Computed values

optB88-vdW//r2SCAN+rVV10 run on bare Ru(0001) surface, reaction Cu(dmap)2 → Cu(dmap)* + dmap* (Cu(dmap)2 = bis(1-dimethylamino-2-propoxo)copper), 1.57 nm² surface unit cell (remark: r2SCAN+rVV10 missed its lab check on barriers; a higher saddle may lie on the way) finished: transition-state energy (relative to the separated reactants) = -2.99 eV
optB88-vdW//r2SCAN+rVV10 run on amino-functionalized HfO2(001) (monoclinic phase, μ-NH2 coverage 3.8/nm², μ-OH coverage 3.8/nm²), reaction O-H* + MoCl5 → O-MoCl4* + HCl, 1.06 nm² surface unit cell (remark: r2SCAN+rVV10 missed its lab check on barriers; the slab has a lower form) finished: transition-state energy (relative to the separated reactants) = -1.22 eV, largest barrier from a minimum on the path itself = 0.87 eV
optB88-vdW//r2SCAN+rVV10 run on bare W(110), reaction MoCl5 → MoCl4* + Cl* at a full inhibitor layer of benzoic acid (bound by PhCOOH → C7H5O2* + ½ H2; 2.0 per nm²), less one molecule per cell,, 1.48 nm² cell (remark: not checked against measurements; from a constrained structure, not a true saddle) finished: transition-state energy (relative to the separated reactants) = -6.36 eV, shift of the transition-state energy by the inhibitor (inhibited less uninhibited surface, each at its best site) = -0.36 eV
rev-vdW-DF2//r2SCAN+rVV10 run on TiN (100), bare, reaction RuCpEt(CO)2 → Ru(C5H5)(CO)2* + Et* (RuCpEt(CO)2 = dicarbonyl(cyclopentadienyl)(ethyl)ruthenium) at a full inhibitor layer of bis(dimethylamino)dimethylsilane (bound by SiMe2(NMe2)2 → SiC4H12N* + C2H6N*; 1.1 per nm²), 1.78 nm² surface unit cell (remark: not checked against measurements; its electronic state is in doubt; other bonds change too; the inhibitors move aside, over an unknown barrier) finished: transition-state energy (relative to the separated reactants) = 0.91 eV, activation barrier (from the adsorbed state) = 1.57 eV, shift of the transition-state energy by the inhibitor (inhibited less uninhibited surface, each at its best site) = 0.96 eV, reaction energy (from the separated reactants to the adsorbed products) = -0.12 eV
r2SCAN+rVV10 run on amorphous SiO2 surface with an OH density of 4.1 nm⁻², reaction O-H* + MoO2Cl2 → O-MoO2Cl* + HCl at a full inhibitor layer of (dimethylamino)dimethyl(3,3,3-trifluoropropyl)silane (bound by SiMe2(C2H4CF3)(NMe2) + H* → SiC5H10F3* + C2H7N; 2.1 per nm²), 1.45 nm² surface unit cell (remark: not checked against measurements; an unconfirmed saddle; one patch of a glass that a learned potential made; the slab has a lower form) finished: transition-state energy (relative to the separated reactants) = 0.31 eV, activation barrier (from the adsorbed state) = 0.86 eV
r2SCAN+rVV10 run on bare Cu(100) surface, reaction Ru(EtCp)2 → Ru(EtCp)* + EtCp* (Ru(EtCp)2 = bis(ethylcyclopentadienyl)ruthenium), 1.01 nm² surface unit cell (remark: this method missed its lab check on barriers) finished: transition-state energy (relative to the separated reactants) = 0.61 eV